* NdRhSi3 (I4mm), (100) surface, 4.2 Å film: mBEEF work function φ 4.13 eV